Simulation summary

NH4(HF)3F (space group R3c) by r²SCAN+rVV10 => electrons per atom (filled shells, N 2p) 4.2, band centre from the valence band top (filled shells, N 2p) -4.25 eV, electrons per atom (filled shells, H 1s) 0.4, band centre from the valence band top (filled shells, H 1s) -4.52 eV, electrons per atom (filled shells, F 2p) 5.6, band centre from the valence band top (filled shells, F 2p) -1.12 eV
ZrIrIn$_2$ (space group Cmcm, no. 63) by r2SCAN => electrons per atom (filled shells, In 5p) 2.2, band centre from the Fermi level (filled shells, In 5p) -3.45 eV
La3Pt7Au2 (space group R-3m) by r2SCAN => electrons per atom (filled shells, La 5d) 2.1, band centre from the Fermi level (filled shells, La 5d) -3.38 eV, electrons per atom (filled shells, La 4f) 0.2, band centre from the Fermi level (filled shells, La 4f) -2.54 eV, electrons per atom (filled shells, Pt 5d) 9.0, band centre from the Fermi level (filled shells, Pt 5d) -3.32 eV
Sr(BF4)2 (space group C2/m) by r2SCAN => electrons per atom (filled shells, B 2p) 0.8, band centre from the valence band top (filled shells, B 2p) -4.23 eV, electrons per atom (filled shells, F 2p) 5.6, band centre from the valence band top (filled shells, F 2p) -1.93 eV
Ba$_3$InAs$_3$ (space group Pnma, no. 62) by r²SCAN+rVV10 => electrons per atom (filled shells, Ba 5p) 6.0, band centre from the valence band top (filled shells, Ba 5p) -13.16 eV, electrons per atom (filled shells, In 5s) 1.1, band centre from the valence band top (filled shells, In 5s) -5.75 eV, electrons per atom (filled shells, In 5p) 2.0, electrons per atom (filled shells, As 4s) 1.7
Ca$_4$Zn (space group I4/mmm, no. 139) by r2SCAN => electrons per atom (filled shells, Zn 3d) 10, band centre from the Fermi level (filled shells, Zn 3d) -7.12 eV
Sc$_4$CoZn (space group F-43m, no. 216) by r2SCAN => electrons per atom (filled shells, Sc 3d) 2.0, band centre from the Fermi level (filled shells, Sc 3d) -1.29 eV, electrons per atom (filled shells, Co 3d) 8.0, band centre from the Fermi level (filled shells, Co 3d) -1.70 eV, electrons per atom (filled shells, Zn 3d) 9.9, band centre from the Fermi level (filled shells, Zn 3d) -7.12 eV
Na$_2$PbV$_2$O$_7$ (space group R32, no. 155) by r2SCAN => electrons per atom (filled shells, Pb 6s) 1.8, band centre from the valence band top (filled shells, Pb 6s) -5.12 eV, electrons per atom (filled shells, Pb 6p) 0.8, band centre from the valence band top (filled shells, Pb 6p) -3.35 eV, electrons per atom (filled shells, V 3d) 3.0, band centre from the valence band top (filled shells, V 3d) -3.33 eV
Mg$_3$Rh$_2$Pt (space group P-3m1, no. 164) by r2SCAN => electrons per atom (filled shells, Rh 4d) 8.9, band centre from the Fermi level (filled shells, Rh 4d) -1.78 eV, electrons per atom (filled shells, Pt 5d) 9.4, band centre from the Fermi level (filled shells, Pt 5d) -3.14 eV
Sr2Ir2In (space group C2/c) by r2SCAN => electrons per atom (filled shells, Ir 5d) 8.4, band centre from the Fermi level (filled shells, Ir 5d) -1.98 eV, electrons per atom (filled shells, In 5s) 1.4, band centre from the Fermi level (filled shells, In 5s) -5.62 eV, electrons per atom (filled shells, In 5p) 2.4, band centre from the Fermi level (filled shells, In 5p) -2.34 eV
C$_4$H$_{12}$Cl$_4$N$_2$Pt (space group Cmce, no. 64) by r²SCAN+rVV10 => electrons per atom (filled shells, N 2p) 3.3, band centre from the valence band top (filled shells, N 2p) -8.04 eV, electrons per atom (filled shells, H 1s) 0.6, band centre from the valence band top (filled shells, H 1s) -6.35 eV, electrons per atom (filled shells, Pt 5d) 8.6, band centre from the valence band top (filled shells, Pt 5d) -1.63 eV
Sr$_6$YCr(BO$_3$)$_6$ (space group R-3, no. 148) by r²SCAN+U => electrons per atom (filled shells, O 2p) 5.1, band centre from the valence band top (filled shells, O 2p) -2.83 eV